DFT results

an O vacancy near the interface of the (001) face of monoclinic HfO2 on amorphous SiO2 (3.4 Å into the monoclinic HfO2 from interface 1, at a site bonded to 3 Hf) was studied in HSE06 (remark: one site in one model; a metastable level; a nearby site is lower; a lower state of another sort isn't counted; this method missed its lab check), where its vertical level above valence band of monoclinic HfO2 (charge +1 to 0) equals 5.17 eV, its relaxation energy after the vertical transition (charge +1 to 0) equals 1.10 eV, its vertical level above valence band of monoclinic HfO2 (charge 0 to +1) equals 2.88 eV, its relaxation energy after the vertical transition (charge 0 to +1) equals 1.19 eV and its mass-weighted displacement ΔQ between the charge states (+1/0) equals 3.9 amu^½ Å.